| formula | space group | case | method | total spin moment ms of the cell [μ_B] | maximum local spin moment [μ_B] |
|---|---|---|---|---|---|
| BiCd2O6Y | R3 | neutral interstitial H atom (H(i)), supercell of 30 atoms | vdW-DF2 | 0.914 | 0.156 |